Formula & Space group & System & Theory & Remark & Result \\
\hline
single In adatom on the adsorbate-free Ti-terminated TiN(111) face & - & - & r²SCAN+rVV10 & this method missed its lab check on barriers; the program warned about an electronic state; the slab's magnetism may be an artefact & lowest-barrier direction's hop activation energy 0.078 eV \\
bixbyite indium oxide & - & pair made of tungsten incorporated on the indium sublattice and an oxygen self-interstitial, most stable geometry for each charge state & DFT-HSE06 & an unsure charge correction; not checked against measurements & rate of change with pressure of ET − EV for the (+3/+1) level -19 meV/GPa; rate of change with pressure of EC − ET for the (+3/+1) level 56 meV/GPa \\
wurtzite AlN & P63mc & vacancy of Al next to a vacancy of N, net spin 0 μB at charge +2 and 1 μB at charge +1 & HISS + one-dimensional multiphonon theory with HSE06 coupling & the spin is unsure; may be a broken-symmetry spin state; from an extrapolated curve; such values missed their lab check badly, and real capture can be far faster & direct MPE hole capture cross section at room temperature (initial charge +1) 3.5e-21 cm² \\
the gas-phase protolysis Ti(NH2)2I2 + NH3 → Ti(NH2)3I + HI & - & - & ωB97X-D3(BJ) & - & r(Ti–N) for the bond formed in the first product 1.87 angstrom; Mayer bond order of the first product's new titanium–nitrogen bond 1.19; partial atomic charge (Hirshfeld) on Ti in product 1 0.49 e; new H–I bond length in the second product 1.61 angstrom; Mayer's bond order for the new hydrogen-iodine bond in the second-listed product 0.99 \\
lone Mg adatom on stepped Pd(111) at the B step (triangular microfacet) & - & - & DFT-PBEsol & the same calculation in r2SCAN+rVV10 missed its lab check on barriers; the program warned about an electronic state & Ea for hopping on the upper terrace 0.087 eV; hop barrier for an adatom attached at the step's foot, moving along the step 0.248 eV; downhill hopping barrier across the step, from the upper edge 0.648 eV; Ehrlich–Schwöbel barrier via hopping (saddle-point energy at the step minus that on the terrace) 0.639 eV; step-down diffusion barrier via atomic exchange, relative to the upper-edge site 0.381 eV; EES (exchange), descent saddle relative to terrace saddle 0.373 eV \\
diffusion of the pair of substitutional Cl and a vacancy on Ni sites along the Σ5 (210)[001] symmetric tilt grain boundary in CsCl-type NiAl & - & - & RPBE & not checked against measurements & energy of the defect at the boundary minus that of the same defect in bulk NiAl -1.52 eV \\
SiH2I2(ads) → SiH2I(ads) + I(ads) on Si-terminated NbSi2(10-12), CH3-precovered at 7.8 nm⁻² & - & lateral cell area: 1.53 nm² & RPBE//rev-vdW-DF2 & the saddle has no imaginary mode on a rigid slab; the surface itself rearranges; the layer rearranges into a higher form than its reference, and a lower one may exist; may include a further rebuilding of the surface; an earlier saddle may be higher; it binds differently on the clean surface & change in transition-state energy from the clean surface, with both energies relative to the gas 2.62 eV \\
cubic yttrium oxide & - & pair made of an oxygen self-interstitial and an oxygen self-interstitial, charge -1, spin 1/2, about C1 symmetry, nucleus: O with 1 O at 2.22 Å and 4 Y at 2.26 to 2.39 Å, part of the defect and with the most spin & DFT-HSE06 & this charge is never the stable one & ¹⁷O A-tensor eigenvalue of smallest magnitude 25.5 MHz; intermediate-magnitude principal value of the ¹⁷O hyperfine tensor 26.6 MHz; largest-magnitude principal value of the ¹⁷O hyperfine tensor -242 MHz; core-polarisation term of the isotropic ¹⁷O HFCC 76.2 MHz \\